{"compound": "Mg3 Mn2 Y4 Zn3", "space_group": "#139", "method": "PBEsol", "remark": "doubtful: the cell and its end members may not have kept one structure", "Mg3Y2Mn–Zn3Y2Mn mixing energy (P4/mmm endmembers as reference) [meV atom⁻¹]": 32.92}
{"compound": "Mg1 Mn2 Y4 Zn5", "space_group": "#107", "method": "PET-OMat-S (machine-learned potential)", "remark": "doubtful: the cell and its end members may not have kept one structure", "Mg3Y2Mn–Zn3Y2Mn mixing energy (P4/mmm endmembers as reference) [meV atom⁻¹]": 2.389}